Simulation summary

[PBEsol] (010) Na₅LiC₆ surface (Imm2, #44), 6.1 Å slab: E_vac − E_VBM = 4.65 eV